DFT results

| Compound | Symmetry | System | Theory | Remark | Shortest interatomic distance to O at the core in charge state 0 [Å] | Löwdin atomic charge of O at the dislocation core (defect charge state 0) [e] | Distance of the lowest-energy site from the dislocation core centre, charge state 0 [Å] | Excess Voronoi cell volume in the defect-free core at its preferred segregation site (charge state 0) [%] |
|---|---|---|---|---|---|---|---|---|
| GaP | F-43m, cubic | O_i at the P-terminated core of the Lomer dislocation, Burgers vector 1/2⟨110⟩, line along ⟨110⟩, glide plane (001), core structure: 5/7 ring, one defect per 15.4 Å of line | r²SCAN | the crystal between the cell's cores is strongly sheared | 1.59 | -0.73 | 2.5 | 10.8 |
| CdTe | F-43m, cubic | substitutional O on the Te site at a perfect screw dislocation, Burgers vector 1/2⟨110⟩, line along ⟨110⟩, core structure: shuffle set, in the middle of a six-membered ring, one defect per 18.5 Å of line | r²SCAN | - | 2.11 | -1.24 | 2.3 | -1.4 |